HfNbTi2O8 (space group Pmmm) ((100) in-plane biaxial strain of +1%) was studied in DFT-PBE, where its cell volume per atom equals 12 Å³ per atom.
Within PBE0@PBE, rocksalt NaBr (space group Fm-3m) (uniaxial strain ∥ [001]: +1%) is found to have a calculated VBM–CBM gap of 5.9 eV. In experiments on unstrained NaBr (rock-salt, Fm-3m), the band gap is 7.5 eV (approximate).
Within MACE-MPA-0 (machine-learned potential), Ga3P2As (space group C222) is found to have a cell volume per atom of 22 Å³ per atom.
A free-standing 2D crystal of BiSbTe3 was studied in DFT-PBEsol, where its E_vac − E_CBM equals 4.4 eV.
Within DFT (r2SCAN), cubic BaZrO3 (uniaxial strain ∥ [110]: -1.6%) (remark: doubtful) is found to have a directionally averaged hole effective mass (harmonic mean) of 1.216 m_0.
Ga2AlP2As (space group P3m1) was studied in GFN1-xTB (tight binding), where its minimum optical phonon frequency ω_min at the Γ point (imaginary modes negative) equals 54.50 cm-1.
TaVMoC3 (space group P3m1) was studied in DFT-PBE, where its mean density of states in a window of roughly ±0.2 eV centred on E_F equals 0.561 states/eV per atom.
Within PET-MAD-S 1.6 (machine-learned potential), ZrTi2MoN4 (space group R3m) is found to have a minimum optical phonon frequency ω_min at the Γ point (imaginary modes negative) of 93.25 cm-1.
Within PW91, cubic SrTiO3 (space group Pm-3m) (ε = +2% along [110], all other strain components zero) is found to have a calculated direct band gap of 2.016 eV. As measured, unstrained SrTiO3 (cubic perovskite, Pm-3m) has a smallest direct gap of 3.75 eV (Γ-Γ).
Zn2SSe (space group Ima2) was studied in DFT-PBE, where its cell volume per atom equals 22 Å³ per atom.
SnSi5 (space group P3m1) was studied in GFN1-xTB (tight binding), where its cell volume per atom equals 23 Å³ per atom.
Within DFT-PBE, Al2TaNbN4O2 (space group P1) is found to have a cell volume per atom of 17 Å³ per atom.